{"formula": "NiCu5Ge2", "sg": "P4/mmm, No. 123", "case": "(112) surface plane", "xc": "RPBE", "remark": "on (112), next to Cu and Ni", "DFT-RPBE energy of side-by-side H2 dissociation products [eV]": -0.42}
{"formula": "AgCo2O4", "sg": "P2/m, No. 10", "xc": "r²SCAN", "calculated Eg [eV]": 0.00}
{"formula": "RuTaO4", "sg": "Cmmm", "case": "(100) surface", "xc": "r²SCAN", "specific surface energy [J/m^2]": 0.77}
{"formula": "alpha-germanium selenide", "sg": "Pnma, No. 62", "case": "H interstitial", "xc": "r²SCAN+rVV10, against HSE06's band edges", "donor transition level below the conduction band minimum [eV]": 0.49, "EA − EV [eV]": 0.87, "distance of the deepest charge transition level from the closer band edge [eV]": 0.49, "E_f(H_i⁺) at the VBM referenced to H2(g) [eV]": 0.70}
{"formula": "Sc3Al5O12", "sg": "Ia-3d, No. 230", "xc": "r²SCAN", "total magnetic moment per atom [μB/atom]": 0.00}
{"formula": "Ba3VSe5", "sg": "P63/mcm, No. 193", "xc": "r²SCAN+rVV10", "shear modulus [GPa]": 24, "elastic modulus (E) [GPa]": 60}
{"formula": "HfZr2Ge", "sg": "P42/n", "case": "(100) surface", "xc": "r²SCAN", "vacuum work function [eV]": 3.57}
{"formula": "Cr4C3N", "sg": "P-6m2", "xc": "PBEsol", "total magnetic moment per atom [μB/atom]": 0.00}
{"formula": "Sc5Ir2Ga5", "sg": "Immm", "case": "(130) surface", "xc": "r²SCAN", "r2SCAN-calculated energy of nondissociative adsorption of H2 [eV]": -0.22}
{"formula": "AcBi12Sc11O36", "sg": "P1, No. 1", "xc": "r²SCAN", "mean atomic volume [A^3/atom]": 14.0}
{"formula": "PbO (lead(II) oxide)", "sg": "Pcca, No. 54", "xc": "r²SCAN+rVV10", "total magnetic moment per atom [μB/atom]": 0.00}
{"formula": "ordered Hf1.5Zr0.5O3", "sg": "Cmm2, No. 35", "case": "(021) surface plane", "xc": "r²SCAN", "specific surface energy [J/m^2]": 1.64}
{"formula": "LaPd3S4", "sg": "Pm-3n, No. 223", "xc": "LDA", "mean atomic volume [A^3/atom]": 18.2}
{"formula": "Ca4ZrN4", "sg": "C2/c, No. 15", "xc": "r²SCANh", "calculated Eg [eV]": 2.43}
{"formula": "CdSe (cadmium selenide)", "sg": "Fm-3m, No. 225", "xc": "HSE06", "calculated direct band gap [eV]": 1.91, "calculated electronic band gap Eg with SOC included [eV]": 0.27, "observed": "CdSe (hexagonal, P63mc): band gap = 1.74 eV; CdSe (α, P63mc): band gap = 1.74 eV (298 K)"}
{"formula": "TlCu7Pd24S14", "sg": "Cm, No. 8", "xc": "r²SCAN", "heat of formation [eV/atom]": -0.30}